First-principles data

At the DFT (r2SCAN) level, Zr substituting for Co in Fe2CoGe (F-43m) (1 in 8) shows a lattice constant a of 5.773 Å, a mean distance from the doped site to its 8 nearest neighbours of 2.646 Å and a change in volume per atom of 4.479 %.
At the r2SCAN+rVV10 level, Fe incorporated on the Se sublattice (FeSe) (site 1 of 2) in β-SeO2 (with 25% iron) shows a lattice constant a of 5.201 Å, a lattice constant b of 4.570 Å, a lattice constant c of 7.032 Å, a mean distance from the doped site to its 3 nearest neighbours of 1.775 Å and a change in volume per atom of -2.368 %.
According to DFT-PBEsol, Pb incorporated on the Mg sublattice (PbMg) (5-fold site) in Mg5Si3 (I4/mcm) (1-in-40 replacement) has a lattice constant a of 6.757 Å, a lattice constant c of 13.53 Å, a mean distance from the doped site to its 5 nearest neighbours of 2.999 Å and a change in volume per atom of 0.860 %.
According to DFT-PBEsol, Sr incorporated on the Y sublattice (SrY) in GaScY (P4/nmm) (1-in-8 replacement) has a lattice constant a of 4.318 Å, a lattice constant c of 7.628 Å, a mean distance from the doped site to its 13 nearest neighbours of 3.502 Å and a change in volume per atom of 2.040 %.
At the DFT-PBEsol level, Eu substituting for La (site 1 of 2) in La2W2O9 (P-1) (1 in 4) shows a lattice constant a of 6.945 Å, a lattice constant b of 7.199 Å, a lattice constant c of 7.375 Å, a mean distance from the doped site to its 9 nearest neighbours of 2.534 Å and a change in volume per atom of -0.307 %.
According to rVV10, PbCdSn2Se4 (Pm) has a lattice constant a of 4.347 Å, a lattice constant b of 4.315 Å and a lattice constant c of 12.02 Å.
At the DFT (r2SCAN) level, Ba2Mg17 (R-3m) shows a lattice constant a of 10.63 Å and a lattice constant c of 15.54 Å.
According to DFT (r2SCAN), ScMnPd6 (P4/mmm) has a lattice constant a of 3.941 Å and a lattice constant c of 7.909 Å.